When SnTiTe4 (space group P2/m, No. 10) (at 4 gigapascals) is calculated with r2SCAN+D3(BJ), the density of states N(E) averaged over approximately EF ± 0.2 eV is 0.396 states/eV per atom.